With PET-OMat-S (machine-learned potential), we obtain for rhombohedral Hf₄ZrCN₄ [#160] (-1.2% [11̄00] uniaxial strain) an energy relative to the unstrained structure of 1.857 meV atom⁻¹ and a longitudinal stress in uniaxial tension (+) or compression (−) of -4.144 GPa.
With DFT (PBE), we obtain for CuO [P63mc] a mean density of states in a window of roughly ±0.2 eV centred on E_F of 1.121 states/eV per atom and an average band velocity magnitude at E_F of 2.275 10⁵ m/s.
With PET-OMAD-S (machine-learned potential), we obtain for orthorhombic ordered Hf₀.₄Ti₀.₆N [#71] (+3% biaxial strain parallel to (010), zero out-of-plane strain) an energy relative to the unstrained structure of 33.82 meV atom⁻¹ and an average in-plane normal stress (+ tensile, − compressive) of 16.15 GPa.
With PET-MAD-S 1.6+D3(BJ) (machine-learned potential), we obtain for InGaSe2 [R3m] (+1% biaxial strain in the (0001) plane) (remark: without LO-TO splitting) a highest Γ-point phonon frequency of 264 cm⁻¹.